* Hf2TiO5 (Cmc21), at 2 GPa: PBEsol+DMFT max. long-lived d moment (PM state) 1.875 μB, maximum instantaneous local moment of a d shell 2.030 μB
* Ga2Hg2Sr (P4/nmm, No. 129): GGA-PBEsol average volume per atom 23.2 Å³/atom
* ordered Zr0.25Ti1.75N (Amm2, No. 38), uniaxial strain ∥ [100]: +0.8%: GFN1-xTB (tight binding) average volume per atom 12.5 Å³/atom
* ScYO4 (Cm, No. 8): SevenNet-0 (machine-learned potential) VRH shear modulus G 40.28 GPa, E_Hill 108.4 GPa, Poisson's ratio (Voigt–Reuss–Hill average) 0.346, longitudinal acoustic velocity (polycrystalline average) 6.139 km s⁻¹, polycrystalline shear wave velocity 2.979 km s⁻¹, ΘD (elastic) 434.6 K
* GaNi2BiO6 (R3, No. 146), ε_biax = -3.6% in the (11-20) plane, all other strains zero: r²SCAN largest atomic spin magnetic moment 1.458 μB, strain-induced change in total energy 34.58 meV/atom, average of the two in-plane principal stresses (tension taken as positive) -15.82 GPa
* Os2PO5 (I4_1/amd, No. 141), uniaxial strain ∥ [001]: -2%: TASK near-Fermi-level density of states (DOS, window half-width ≈ 0.4 eV) 0.100 states/eV per atom
* YLu2Sc3Pd6 (Immm), -1% uniaxial strain along [001]: BEEF-vdW near-Fermi-level density of states (DOS, window half-width ≈ 0.4 eV) 0.698 states/eV per atom
* V3S2Te4 (P3m1, No. 156), magnetic ordering: ferromagnetic: r2SCAN+rVV10 net magnetization 0.36 Bohr magnetons per atom
* In3Al2P3Sb2 (Imm2), -1% uniaxial strain along [100]: HSE calculated lowest direct bandgap 1.146 eV
* ordered SnSe1.25S0.75 (Pm, No. 6): r2SCAN+D3(BJ) formation enthalpy -0.49 eV atom⁻¹
* AlIn3ScN5 (Imm2, No. 44), biaxial ε∥ = +3%, (001) plane: GAM calculated band gap 0.58 eV
* TiLaNO2 (I2_12_12_1, No. 24), ε_biax = +3% in the (001) plane, all other strains zero: GGA-PBEsol effective mass of electrons 1.08 mₑ